When a C atom (bonded to H and 2 C; one of 5 alike) of intact adsorbed PhSH on Ru(0001), with a quarter layer of O in hcp hollows (2×2) (coverage 0.99 per nm²) is calculated with RPBE ΔSCF on r2SCAN+rVV10 geometries (remark: not checked against measurements; at best metastable, as a reacted form is lower), the core-level C 1s binding-energy shift (relative to C bonded to H and 2 C in gaseous PhSH, a mean over 5 such atoms, after adding the adsorbate-free surface's work function) is -0.80 eV.
We ran optB88-vdW//rev-vdW-DF2 on the surface step CH3CH2OH* + F* → CH3CH2O* + HF* on an Rh(111) slab carrying 9.9 preadsorbed F atoms per nm² (1.01 nm² cell) (remark: the same calculation in rev-vdW-DF2 missed its lab check on clean surfaces' barriers; an adsorbed state may be short-lived) and found that its transition-state energy relative to the separately adsorbed products is 1.11 eV.
We ran HSE06-D3(BJ)//r2SCAN+rVV10 on the etch step CCl4(g) → CCl3 (on 2 Al) + Cl (on 1 Al), where the CCl3 is held only through its Cl, with no bond from its C to the surface (CCl4 breaking its C-Cl bond) on adsorbate-free AlN(10-10) (0.93 nm² cell) (remark: not checked against measurements; a far lower form of the product probably exists) and found that its ΔE (separated reactants → product) is -1.43 eV.
When an O atom (bonded to 3 In and 1 Zn at 2.01 to 2.22 Å) in non-crystalline In-Zn oxide of metal composition In:Zn = 5:1 (defect-free, quenched sample 7) is calculated with r2SCAN with semicore states (remark: such values missed their lab check; a learned potential made the glass), the C_Q (e²qQ/h) of ¹⁷O is -1.97 MHz.
When gaseous ZnCl(NEt2) (name: chloro(diethylamido)zinc) is calculated with G0W0@ωB97X-D3(BJ)//ωB97X-D3(BJ) (remark: not checked against measurements), the BE of occupied level 20 (levels counted from the highest, degeneracies grouped) is 27.5 eV.
When AlH2I* → AlH2* + I* on the Al-terminated NiAl(100) surface is calculated with r2SCAN+rVV10//rev-vdW-DF2 (remark: this method puts whole depositions too far uphill), the ΔE_r (each adsorbed species calculated separately) is -0.29 eV.
When the H_i defect in cubic zinc sulphide (net spin 1 μB at charge 0 and 0 μB at charge -1) is calculated with HSE06 + one-dimensional multiphonon theory (remark: one charge is never the lowest (negative U); such values missed their lab check badly, and real capture can be far faster), the direct nonradiative multiphonon electron capture cross section at T = 300 K, initial charge state 0 is 1.3e-17 cm², the direct nonradiative multiphonon electron capture cross section at T = 150 K, initial charge state 0 is 3.4e-19 cm², the direct nonradiative multiphonon electron capture cross section at T = 450 K, initial charge state 0 is 9.9e-17 cm², the electron capture coefficient C_n at 300 K by direct multiphonon capture, initial charge state 0 is 3.3e-10 cm³/s and the E_σ for electron capture near 300 K, initial charge state q = 0 is 0.14 eV.
We ran r2SCAN+rVV10 on the reaction Si-C + HBr → Si-Br + H-C of one molecule with one Si-C bond in amorphous silicon oxycarbide with 9% C and no H (modelled as Si42C10O64) (at one 1.88 Å bond picked for a low transition state, with the attacked Si bonded to 2 O and 2 C, and the leaving C to 4 Si at angles of 87°, 109° and 139° to the bond) (remark: not checked against measurements; the glass is a bond-switching model) and found that its initial-state energy (molecule next to the bond) referenced to the free gas and the bare glass is -0.44 eV.
When an O dangling bond (backed by one Si) with F in place of the O near the interface of SiO2 on Si(110) (5.8 Å into the amorphous SiO2 from interface 1) is calculated with HSE06 (remark: one site in one model), the net spin magnetic moment in charge state 0 is 0.00 μ_B, the shortest bond distance from the F atom, to a neighbouring Si, charge state 0 is 1.576 Å and the net atomic charge on the F atom from IAO population analysis, charge state 0 is -0.54 e.
We ran ωB97M-V/C-PCM//B3LYP-D4 on the aqueous cleavage of the Si-N bond of Si(OPO(OH)2)(OH)2-NHSiH3 (a cluster model of nitride in phosphoric acid) by H3PO4 with H3O⁺ (3 further explicit waters, etchant at 1 mol/L, its parts already together, associative path) (remark: this method missed its lab check; ωB97M-V's Si-N barriers are far below those from measured etch rates) and found that its largest free energy barrier at 25 °C measured from the reactants or any preceding minimum is 38.3 kJ/mol and its common logarithm of the transition-state theory (TST) rate per bond per second with 1 molar pre-associated etchant at 25 °C is 6.1.
When Si at the Σ3 (111)[1-10] symmetric tilt grain boundary in bcc W (interstitial, 5.75 solute atoms per nm²) is calculated with PBEsol + SOC + Landauer transport (remark: the same calculation in r2SCAN missed its lab check on pure metals' clean boundaries; the solute changed the boundary's structure; may not be converged), the additional specific resistance due to the solute is 0.7 fΩ m², the resistance-area product is 2.14 fΩ m², the 1 − T̄ (T̄ = mean electron transmission probability) is 62.9 % and the area-normalised Landauer conductance, G/A is 0.2935 ×10¹⁵ S/m².
We ran r2SCAN on an As vacancy with added 2 F near the interface of Al2O3 on Ga-terminated GaAs(001) (1.7 Å into the GaAs from interface 1, the upper cation-terminated (001) face of GaAs against Al2O3) (remark: one site in one model; the defect moves or rebonds away from this site; not checked against measurements) and found that its binding energy (positive if bound) relative to 2 separate atoms of interstitial F 8.4 Å into the GaAs (Fermi level at the CBM of GaAs) is 3.02 eV.
When a Zn atom (bonded to 4 O; 3.68 Å from the defect) at an O vacancy holding one H (charge +1; as H on metal; the missing O was bonded to 3 Ga; nearest metals Ga at 1.6 Å, Ga at 2.2 Å, Ga at 2.7 Å, Zn at 3.2 Å and Ga at 3.5 Å) in amorphous Ga-Zn oxide (Ga:Zn = 2:1) is calculated with HSE06 on r2SCAN geometries (remark: such values missed their lab check; a learned potential made the glass; the sign means little, as η is near 1), the ⁶⁷Zn C_Q is -16.1 MHz.
When initially bare tetragonal SrTiO3(001), SrO-ended, after replacing 9.9 O per nm² by S (1.21 nm² cell) is calculated with r2SCAN+rVV10 (remark: the slab may be too thin; this coverage is unstable against its neighbours, or a lower structure was missed), the mean Bader atomic charge of added S coordinated to 4 Sr and 1 Ti is -1.28 e, the S–Ti bond length averaged over added S with 4 Sr and 1 Ti neighbours is 2.508 Å and the mean r_S–Sr for added S bound to 4 Sr and 1 Ti is 2.829 Å.
When Br-doped γ-InSe (space group R3m), 3.12% Br on the Se sublattice, 5.3×10²⁰ cm⁻³ (bulk layered crystal, periodic array of neutral dopants, site beside 3 In (in its layer's upper half, along z), at the undoped r2SCAN+rVV10 lattice, site symmetry 3m, no spin-orbit coupling) is calculated with TASK on r2SCAN+rVV10 geometries (remark: the same calculation in HSE06 missed its lab check; another form is close in energy, and other methods may prefer it), the calculated bandgap shift of the undoped host with the same number of added electrons and a uniform compensating background is -0.018 eV.
When Si on Hf's site next to interstitial O in HfO2 in Pca21 (charge -1, spin 1/2, about C1 symmetry, nucleus: O with 3 Hf at 2.03 to 2.14 Å, 4.55 Å from the atom with the most spin) is calculated with DD-PBE0 on HSE06 geometries (remark: this charge is never the stable one; the electron may be partly the host's own), the Fermi contact hyperfine coupling a_iso of ¹⁷O is -4.35 MHz, the axial component of the ¹⁷O hyperfine tensor, (A∥ − A_iso)/2 is -3.15 MHz, the nuclear quadrupole coupling constant of ¹⁷O is 1.79 MHz and the net spin within the atom's Voronoi cell is 0.017 electrons.
We ran rev-vdW-DF2 on the hydrogen adatom on the (211) face of iridium with a pre-existing C5H5 adlayer of 2.2 rings per nm² (1.82 nm² cell) (remark: this method missed its lab check on clean surfaces; the clean surface's cell may differ in width) and found that its change in adsorption energy relative to the clean surface (positive = weaker binding) is 0.19 eV.
We ran optB88-vdW//rev-vdW-DF2 on RuO4 adsorbed on Al-terminated RuAl(100) precovered with 16.7 H per nm² (1.07 nm² cell) (remark: the same calculation in rev-vdW-DF2 missed its lab check on clean surfaces; the surface itself rearranges; the layer rearranges into a higher form than its reference, and a lower one may exist) and found that its adsorption energy E_ads (negative = bound) is -7.69 eV and its change in adsorption energy relative to the clean surface (positive = weaker binding) is 0.65 eV.
When Au on Si's site next to Sb on Si's site in diamond cubic Si in Fd-3m (charge -1, spin 1/2, about Cs symmetry, nucleus: Si with 3 Si at 2.32 to 2.37 Å and 1 Au at 2.37 Å, 2.37 Å from the atom with the most spin, mean of 2 alike) is calculated with HSE06 (remark: the isotropic part lacks core polarization), the Si-29 contact hyperfine constant is -109 MHz and the axial spin-dipolar term b of the ²⁹Si A-tensor (A∥ = a_iso + 2b) is -21.8 MHz.
We ran transition-state theory on rev-vdW-DF2//r2SCAN+rVV10 on the reaction O-B(OiPr)2* + H2O → O-B(OH)(OiPr)* + iPrOH (co-reactant's ligand exchange; following O-H* + B(OiPr)3 → O-B(OiPr)2* + iPrOH; the grafted B is bonded to one O of the surface) on α-cristobalite SiO2(101) slab with 4.9 single Si–OH groups per square nanometer of surface (1.63 nm² cell) (remark: r2SCAN+rVV10 missed its lab check on barriers; the products lie above the transition state) and found that its log10(k/s⁻¹) from the adsorbed state at 300 °C is 6.6 and its log10(k/s⁻¹) from the adsorbed state at 400 °C is 7.3.
When Mg_Si–B_C in 4H-silicon carbide (on the quasi-cubic site of C and the quasi-cubic site of Si, net spin 2 μB at charge +1 and 1 μB at charge 0, in a metastable form at charge 0) is calculated with HSE06 (remark: one charge is never the lowest (negative U)), the offset ΔQ of the potential energy curve minima for charge states +1 and 0 is 1.01 amu^½ Å and the peak atomic displacement for the +1/0 charge-state pair is 0.09 Å.
When R3m InGaZnO4 with 11.1% of the Zn atoms replaced by Ce (1.4×10²¹ cm⁻³) (crystal with Ga and Zn in separate layers, periodic array of neutral dopants, at the undoped r2SCAN lattice, no spin-orbit coupling) is calculated with HSE06 on r2SCAN geometries (remark: not checked against measurements), the calculated majority-spin in-gap impurity band centroid above the valence band edge is 2.81 eV, the calculated lower edge of the spin-up (majority) impurity band in the bandgap relative to E_V is 2.80 eV, the calculated E_top − E_VBM of the majority-spin in-gap impurity band is 2.81 eV, the occupancy of the majority-spin in-gap impurity band is 100 %, the fraction of the majority-spin in-gap impurity band localized on Ce is 98 % and the fraction of the majority-spin in-gap impurity band localized on the nearest neighbors of Ce is 0.0 %.
When a C atom (in C5H5; bonded to H and 2 C, and to Ti of the surface; one of 5 alike) of reacted TiCp(NMe2)3 (split into C6H18N3Ti (on Si and Ti) and C5H5 (on Ti)) on pristine C54 TiSi2(001) (coverage 0.64 per nm²) is calculated with r2SCAN on r2SCAN+rVV10 geometries (remark: the thin slab distorts; the surface is metastable, as it has a lower form; other products may be lower), the Bader effective charge of carbon in the ground state is -0.21 e, the C Bader charge (core-hole state, incl. hole charge) is -1.28 e, the Bader electrons gained by the adsorbate upon core-hole creation (overestimates the charge transfer) is 0.68 and the initial-state C 1s CLS range over like atoms (max − min) is 0.28 eV.
When HfO2:Y (Pca2₁, 6.25% cation-site substitution, 1.56% of O sites vacant for charge balance) (clamped to the polar phase's (001) plane at +3% biaxial strain, in its own lowest orientation, one quasi-random Hf30Y2O63 cell) is calculated with r2SCAN+rVV10, the ECN of Y is 6.3, the average first-shell bond length of Y is 2.275 Å, the ECN of Hf is 6.4, the average first-shell bond length of Hf is 2.135 Å, the ECN of O is 3.3 and the average first-shell bond length of O is 2.141 Å.
When Al(C2H5)3 on Al/Co-terminated CoAl(110) with 4.4 preadsorbed Cl atoms/nm² (0.91 nm² cell) is calculated with r2SCAN+rVV10//rev-vdW-DF2 (remark: the same calculation in rev-vdW-DF2 missed its lab check on clean surfaces; the layer rearranges into a higher form than its reference, and a lower one may exist; an adsorbed state may be short-lived; it may split as it lands; the slab's lower magnetic state isn't used), the adsorption energy E_ads (negative = bound) is -0.97 eV and the change in adsorption energy relative to the clean surface (positive = weaker binding) is 0.92 eV.
When a single Co adatom on monolayer h-BN under 3% of biaxial tension is calculated with PBEsol (remark: the same calculation in r2SCAN+rVV10 missed its lab check on barriers; a closer site of lower spin may have been missed), the lowest hopping diffusion barrier is 0.297 eV.
We ran HSE06 ΔSCF on r2SCAN+rVV10 geometries on an S atom (in F3S; bonded to 3 F, and to O of the surface) of reacted SF4 (split into F3S (on O and Zr) and F (on Zr)) on pristine (-111) facet of m-ZrO2 (coverage 0.75 per nm²) (remark: its lab check passed, but had no case like this; other products may be lower; less sure, as electrons probably drifted into a level that the hole pulls down) and found that its BE(S 2p3/2) relative to E_vac of the surface prior to adsorption (single-line experimental calibration) is 174.96 eV.
When the removal of one surface atom as Mo(g) on Mo(211) slab, initially bare, with N surface coverage of 8.3 atoms per square nanometre (0.97 nm² cell) is calculated with r2SCAN+rVV10 (remark: not checked against measurements; a rebuilt layer, which a real surface needn't reach; an upper bound; r2SCAN+rVV10's magnetism here may be an artefact), the lowest removal energy found among the sites, with any ligands supplied by the surface is 6.63 eV.
When an In atom (bonded to 5 O; 3.89 Å from the defect) at an O vacancy (charge +2; the missing O was bonded to 4 In; nearest metals In at 2.3 Å, In at 2.5 Å, In at 2.5 Å, In at 2.7 Å and In at 3.7 Å) in amorphous In2O3 is calculated with r2SCAN (remark: not checked against measurements; a learned potential made the glass; without the cell's charged background, about 0.2 eV higher per unit of positive charge; with the core hole its sign may differ), the In 1s binding energy shift in the initial-state approximation, relative to the In mean in the pristine film is 0.14 eV and the initial-state contribution to the In 1s binding energy shift, referenced to the same atom with no defect present is 0.04 eV.
When a surface O atom (bonded to H and 2 Sn; level with the adsorbate-free surface's top heavy atom) beside reacted acetic acid (split into C2H3O2 (on Sn) and H (on O)) on bare r-SnO2(110) (rutile phase) (coverage 0.78 per nm²) is calculated with r2SCAN+rVV10 (remark: other products may be lower), the oxygen–hydrogen bond length is 0.96 Å, the shortest O-Sn bond distance is 2.12 Å and the O-Sn bond length (max) is 2.13 Å.
When rhodium interstitial migration in Ta (tantalum metal) in P4_2/mnm is calculated with r2SCAN, the Q_B(Rh, TS) from Bader charge analysis is -1.63 e, the local magnetic moment on Rh in the transition state is 0 μ_B, the relaxation volume at the saddle point is 21.3 Å³ and the shortest Rh-Ta interatomic distance at the saddle point is 2.35 Å.
When O_i–Hf_La in hexagonal lanthana in P-3m1 (in its lowest form at each charge) is calculated with r2SCAN (remark: not checked against measurements), the (+/-) level relative to the valence band maximum is 1.09 eV, the pressure coefficient of ε(+1/-1) − E_V is 11 meV/GPa and the pressure coefficient of E_C − ε(+1/-1) is -9 meV/GPa.